Compound  Space group  Case  Method  Remark  Substitution energy E_sub [eV]
K2NaCdF6  I4/m  Al substituting for Cd, 1 in 4  r2SCAN+SOC  -  -9.1
NiAu7 intermetallic  No. 225  In_Au defect (next to 10 Au and 2 Ni), 1 in every 28 substituted  MS-PBEl  doubtful: it includes the strain energy of another functional's geometry  -0.7
GeSi11  No. 21  Sn_Ge defect, 1 in every 4 substituted  DFT (r2SCAN)  -  0.6
Ti2TaMoAl8 intermetallic  No. 25  Hg_Al defect (site 3 of 8), 1 in every 16 substituted  DFT (r2SCAN)  doubtful: it includes the strain energy of another functional's geometry  1.5
yttrium scandium aluminum nitride Y2Sc3AlN6  No. 5  Mg_Sc defect (site 2 of 3), 1 in every 12 substituted  DFT-LDA  doubtful: it includes the strain energy of another functional's geometry  3.2
Ni2Rh2AsP  No. 99  Sb_As defect, 1 in every 4 substituted  DFT (r2SCAN)  -  0.7
yttrium nickel boride YNi5B2  No. 71  Zr_Y defect, 1 in every 4 substituted  vdW-DF3-opt1  -  0.0
wolframite-type scandium tantalate  -  Pt_Sc defect, 1 in every 4 substituted  r2SCAN+rVV10  -  10.1
Mo3TaS4Se4  No. 1  P_Se defect (site 3 of 4), 1 in every 8 substituted  r2SCAN+D3(BJ)  -  1.4
Hf6CoSe2  P31m  Br substituting for Se, 1 in 6  rev-vdW-DF2  doubtful: it includes the strain energy of another functional's geometry  2.1
Cu2ZnSiSTe3  Cm  Hg substituting for Zn, 1 in 4  N12  -  0.6
LiTiIrSi  F-43m  Mg substituting for Li, 1 in 16  DFT (r2SCAN)  -  1.9